Computed values

Within r2SCAN, Cu5RuO4 (P2/m, monoclinic) is found to have a calculated density of 6.87 g/cm^3, an energy above the convex hull of competing phases of 146 meV/atom, an atomization energy per atom of 4.23 eV atom⁻¹ and a DOS at the Fermi level of 0.33 per eV per atom.
Within r2SCAN, Ba3Ti2VN6 (P4/nmm, tetragonal) is found to have a calculated density of 5.64 g/cm^3, an energy above the convex hull of competing phases of 78 meV/atom, an atomization energy per atom of 5.48 eV atom⁻¹ and a DOS at the Fermi level of 0.10 per eV per atom.
CsK4BaMg8Ga8(NO)F48·2H2O (P1, triclinic) (start: HSE06) was studied in G₀W₀@HSE06, where its lowest direct QP gap from one-shot GW starting from HSE06 equals 6.82 eV and its smallest vertical gap relative to the band gap E_g, both from HSE06-based G₀W₀ equals 0.00 eV.
Y2MoO5 (P4/m) was studied in r2SCAN, where its magnetization M equals 0.0 μB/atom.
CuMgNiCoSe4 (Cmm2) was studied in r2SCAN+rVV10, where its largest site-resolved magnetic moment equals 1.79 Bohr magnetons, its magnetization equals 0.05 T, its magnitude of the spin polarization at the Fermi level equals 7 % and its magnetic energy difference ΔE = E_other − E_FM (lowest-energy other order) equals -35 meV per magnetic atom.
Within r2SCAN, Zn5O4 (Pmc2_1, orthorhombic) is found to have a magnetization M of 0.0 μB/atom.
Ag3Ge2 (Cmcm) was studied in r2SCAN, where its magnetization M equals 0.0 μB/atom.
CuCrTiO4 (C2/m, monoclinic) was studied in r2SCAN+U (remark: the magnetic order is undecided), where its magnetization M equals 0.4 μB/atom.
Within r2SCAN, Pd3AgGe (I4/mmm, tetragonal) is found to have a heat of formation of -0.2 eV atom⁻¹.
Rh3PtIn2Sb2 (Pm, monoclinic) was studied in r2SCAN+rVV10, where its V/N equals 19 Å³ per atom.
OsSbTe (P2_1/c, monoclinic) was studied in r2SCAN+rVV10, where its bulk elastic modulus equals 132 GPa.
Within r2SCAN+U, BaFeInO4 (P21) is found to have a heat of formation of -2.2 eV atom⁻¹.
Within r2SCAN+U, Ni2WO5 (P-1, triclinic) is found to have a calculated density of 7.52 g/cm^3 and an energy above the convex hull of competing phases of 55 meV/atom.
Within r2SCAN+rVV10, CsRb2TlAt4 (R-3m) is found to have a heat of formation of -1.3 eV atom⁻¹.
Within r2SCAN+rVV10, cobalt monocarbide (CoC) (P-3m1, trigonal) is found to have a calculated density of 6.18 g/cm^3, an energy above the convex hull of competing phases of 49 meV/atom, an atomization energy per atom of 6.30 eV atom⁻¹ and a DOS at the Fermi level of 0.35 per eV per atom.
Within r2SCAN+U, Li5Fe3O8 (C222, orthorhombic) is found to have a V/N of 9 Å³ per atom.